Calculated properties

1. Cu2O(100) with bridging OH at an areal density of 5.6/nm², standing in for copper's native oxide, reaction C2H3O2* + H2O → AcOH + OH* at a full inhibitor layer of acetic acid (bound by AcOH + OH* → C2H3O2* + H2O; 5.6 per nm²), 1.43 nm² supercell, gas pressure 10 Pa: transition-state theory on rev-vdW-DF2//r²SCAN+rVV10 (remark: r2SCAN+rVV10 missed its lab check on layers' densities and losses; the reference surface relaxed to a lower form) E_a for desorption of the gaseous product (Arrhenius, 250 °C) 0.61 eV, log10[k_des(product) (s⁻¹)] at 250 °C 11.9
2. SiH2 adsorbed on α-cristobalite SiO2(101) with 2.4 OSiMe3 and 2.4 OH per nm², coverage 0.61 per nm², intact: r²SCAN+rVV10 (remark: distant slab atoms move, so it may depend on the cell's size; one of several forms of this termination; at best metastable, as a reacted form is lower in r2SCAN+rVV10) shortest Si(adsorbate)-O(surface) bond length 2.00 Å, largest Δr(Si–H) upon adsorption -0.018 Å
3. silicon adatom on the (0001) surface of cobalt: rev-vdW-DF2 Bader charge on the adsorbate (net) 0.35 e, ΔΦ_ads at an area of 0.85 nm² per adsorbate -0.12 eV, top harmonic vibrational frequency of the adsorbed species 315 cm-1
4. thermal ALD of TiAl on Al-terminated γ-TiAl(110) from TiCpCl3, then AlH(CH3)2, doses: 10 Pa for 2 s then 100 Pa for 10 s, with 5 s purges: a mean-field microkinetic model on RPBE//rev-vdW-DF2 (worse than guessing on published processes) (remark: this model missed its lab check; the model has no sink for the precursor's carbon, so any that stays limits growth; no growth of TiAl, with solid TiC favoured; that may be false, as this functional puts deposition too far uphill; not yet steady) net GPC (Al, 200 °C) 0.00 atoms/nm², net GPC (Ti, 200 °C) 0.00 atoms/nm²
5. gas-phase dissociative electron attachment e⁻ + SnMe2(NH2)2 → SnMe2(NH2)⁻ + NH2: CCSD(T)//ωB97X-D3(BJ) (remark: not checked against measurements) thermodynamic threshold (T = 0 K) 1.57 eV
6. unsupported (010) nanosheet comprising 8 cationic layers of orthorhombic Pca21-ZrO2, top and bottom surfaces each losing 2 O per 27 Å² cell and gaining 2 F per O lost, polar direction c: r²SCAN+rVV10 (remark: not checked against measurements) surface energy σ (mean of both faces, relative to the crystal and free HF and H2O at 0 K) -1.10 J/m², E_rel w.r.t. bulk monoclinic P21/c, HF(g) and H2O(g) at 0 K -196.2 meV per cation, bulk energy difference ΔE, parent phase minus monoclinic (P21/c) phase 34.8 meV per cation, total-energy change per oxygen atom of the bare film replaced by 2 F, with uptake of HF and release of H2O (exothermic if negative) -2.675 eV, absolute value of the vacuum-level discontinuity across the film 0.00 eV, IE shift vs. bare film (from bulk E_v, avg. of both faces) 0.28 eV
7. Cl-terminated Si(100)-(2×1) (one Cl per dimer atom), one impact of a neutral 50 eV Ar atom, incident at 75° from the normal, on a line that passes 1.52 Å from Cl 1.9 Å above the top and 0.90 Å from Cl 1.9 Å above the top, slab at 0 K, depths below the host's highest atom, negative above it: r²SCAN molecular dynamics (remark: one trajectory, not a mean) ΔE_pot at 25.9 fs 0.25 eV, ΔE_pot at 30.1 fs 0.28 eV, ΔE_pot at 51.1 fs 1.70 eV, ΔE_pot at 58 fs 6.02 eV, ΔE_pot at 68.8 fs 2.53 eV, ΔE_pot at 96.5 fs 3.80 eV
8. reduced-density amorphous InGaZnO4 (ρ = 5.53 g cm⁻³), O atom (bonded to 2 In and 1 Ga at 1.86 to 2.10 Å) (the higher in coupling of 2 such), defect-free quenched configuration #7: HSE06 on r²SCAN geometries (remark: such values missed their lab check; a learned potential made the glass) ¹⁷O C_Q 6.92 MHz